First-principles data

Compound	Space group	Functional	Result	lab value
Ba5Mg4Ga	P4/mmm	DFT (PBEsol)	stiffness matrix element C44 20.60 GPa; ν_VRH 0.249; isotropic aggregate V_P 3.040 km s⁻¹; v_t (polycrystal) 1.757 km s⁻¹; Debye temperature Θ_D from the average sound velocity 173.5 K	-
tetragonal FeIn2S4	I-42m, tetragonal	PET-OMat-S (machine-learned potential)	stiffness matrix element C44 24.36 GPa; ν_VRH 0.266; isotropic aggregate V_P 3.716 km s⁻¹; v_t (polycrystal) 2.098 km s⁻¹; Debye temperature Θ_D from the average sound velocity 237.4 K	-
trigonal Ni2CuIn2	P-3m1, trigonal	SevenNet-0 (machine-learned potential)	stiffness matrix element C44 31.76 GPa; ν_VRH 0.400; isotropic aggregate V_P 4.277 km s⁻¹; v_t (polycrystal) 1.745 km s⁻¹; Debye temperature Θ_D from the average sound velocity 233.1 K	-
hexagonal TaNiSi	P-62m, hexagonal	SevenNet-l3i5 (machine-learned potential)	stiffness matrix element C44 96.37 GPa; ν_VRH 0.358; isotropic aggregate V_P 5.115 km s⁻¹; v_t (polycrystal) 2.404 km s⁻¹; Debye temperature Θ_D from the average sound velocity 337.8 K	-
hexagonal La2O3	-	r2SCAN meta-GGA	stiffness matrix element C44 63.77 GPa; ν_VRH 0.343; isotropic aggregate V_P 5.215 km s⁻¹; v_t (polycrystal) 2.547 km s⁻¹; Debye temperature Θ_D from the average sound velocity 335.1 K	Debye temperature = 433 K
hexagonal Ta2NbVN4	P-6m2, hexagonal	DFT (PBEsol)	stiffness matrix element C44 242.3 GPa; ν_VRH 0.214; isotropic aggregate V_P 7.665 km s⁻¹; v_t (polycrystal) 4.624 km s⁻¹; Debye temperature Θ_D from the average sound velocity 703.5 K	-
Co2Ni2Cu3	R-3m	EAM (force field)	stiffness matrix element C44 53.74 GPa; ν_VRH 0.311; isotropic aggregate V_P 5.141 km s⁻¹; v_t (polycrystal) 2.694 km s⁻¹; Debye temperature Θ_D from the average sound velocity 399.1 K	-
cubic HfRhCuZn	F-43m, cubic	DFT (PBEsol)	stiffness matrix element C44 52.62 GPa; ν_VRH 0.425	-
rhombohedral InGaSTe	R3m, rhombohedral	PET-MAD-S 1.6+D3(BJ) (machine-learned potential)	stiffness matrix element C44 10.33 GPa; ν_VRH 0.263	-
tetragonal ZrPd7As2	I4/mmm, tetragonal	PET-OMat-S (machine-learned potential)	stiffness matrix element C44 54.10 GPa; ν_VRH 0.374; isotropic aggregate V_P 4.416 km s⁻¹; v_t (polycrystal) 1.980 km s⁻¹; Debye temperature Θ_D from the average sound velocity 259.1 K	-
Nb8W	I4/mmm	PET-OMAD-S (machine-learned potential)	stiffness matrix element C44 22.90 GPa; ν_VRH 0.413; isotropic aggregate V_P 4.480 km s⁻¹; v_t (polycrystal) 1.722 km s⁻¹; Debye temperature Θ_D from the average sound velocity 224.7 K	-
tetragonal IrCoNi2Al4	I4mm, tetragonal	PET-OMat-S (machine-learned potential)	stiffness matrix element C44 121.8 GPa; ν_VRH 0.328; isotropic aggregate V_P 5.778 km s⁻¹; v_t (polycrystal) 2.922 km s⁻¹; Debye temperature Θ_D from the average sound velocity 420.6 K	-
trigonal Sn3Si5	P3m1, trigonal	GFN1-xTB (tight binding)	stiffness matrix element C44 11.09 GPa; ν_VRH 0.361; empirical Vickers hardness estimate 2.665 GPa	-
IrCo4Ni3	P3m1	MACE-MPA-0 (machine-learned potential)	stiffness matrix element C44 85.42 GPa; ν_VRH 0.304; isotropic aggregate V_P 5.802 km s⁻¹; v_t (polycrystal) 3.080 km s⁻¹; Debye temperature Θ_D from the average sound velocity 451.9 K	-
Rb2LiCrBr6	P-3m1	PET-OMat-S+D3(BJ) (machine-learned potential)	stiffness matrix element C44 1.02 GPa; ν_VRH 0.350	-
rhombohedral Hf3Nb3Sn2	R-3, rhombohedral	MACE-MPA-0 (machine-learned potential)	stiffness matrix element C44 61.42 GPa; highest Γ-point phonon frequency of the simulation cell 178.8 cm⁻¹; ν_VRH 0.284; isotropic aggregate V_P 4.120 km s⁻¹; v_t (polycrystal) 2.263 km s⁻¹; Debye temperature Θ_D from the average sound velocity 276.2 K	-
tetragonal EuZnSbF	P4/nmm, tetragonal	SevenNet-0 (machine-learned potential)	stiffness matrix element C44 13.02 GPa; ν_VRH 0.362; isotropic aggregate V_P 3.216 km s⁻¹; v_t (polycrystal) 1.494 km s⁻¹; Debye temperature Θ_D from the average sound velocity 180.1 K	-
RbScGeCl6	P312	PET-OMat-S+D3(BJ) (machine-learned potential)	stiffness matrix element C44 8.15 GPa; ν_VRH 0.360; isotropic aggregate V_P 3.053 km s⁻¹; v_t (polycrystal) 1.429 km s⁻¹; Debye temperature Θ_D from the average sound velocity 153.3 K	-
IrRhNi2Al4	P4/mmm	PET-OMat-S (machine-learned potential)	stiffness matrix element C44 115.0 GPa; ν_VRH 0.308; isotropic aggregate V_P 5.848 km s⁻¹; v_t (polycrystal) 3.079 km s⁻¹; Debye temperature Θ_D from the average sound velocity 437.5 K	-
tetragonal Zr3In2Ga	P4/mmm, tetragonal	PET-OMAD-S (machine-learned potential)	stiffness matrix element C44 78.76 GPa; ν_VRH 0.296; isotropic aggregate V_P 4.591 km s⁻¹; v_t (polycrystal) 2.472 km s⁻¹; Debye temperature Θ_D from the average sound velocity 301.9 K	-
hexagonal Hf3Ir2CuAl3	P-62m, hexagonal	PET-OMat-S (machine-learned potential)	stiffness matrix element C44 111.5 GPa; ν_VRH 0.290; isotropic aggregate V_P 4.619 km s⁻¹; v_t (polycrystal) 2.511 km s⁻¹; Debye temperature Θ_D from the average sound velocity 325.0 K	-
tetragonal La2Ru2GeSi	P4mm, tetragonal	MACE-MPA-0 (machine-learned potential)	stiffness matrix element C44 22.79 GPa; ν_VRH 0.212; isotropic aggregate V_P 3.708 km s⁻¹; v_t (polycrystal) 2.241 km s⁻¹; Debye temperature Θ_D from the average sound velocity 263.3 K	-
hexagonal Ta2PtAl3	P63/mmc, hexagonal	PET-OMat-S (machine-learned potential)	stiffness matrix element C44 96.50 GPa; ν_VRH 0.258; isotropic aggregate V_P 5.207 km s⁻¹; v_t (polycrystal) 2.973 km s⁻¹; Debye temperature Θ_D from the average sound velocity 393.8 K	-
LaRhGa4Si2	P4/mmm	PET-OMat-S (machine-learned potential)	stiffness matrix element C44 53.78 GPa; ν_VRH 0.299; isotropic aggregate V_P 4.665 km s⁻¹; v_t (polycrystal) 2.500 km s⁻¹; Debye temperature Θ_D from the average sound velocity 312.6 K	-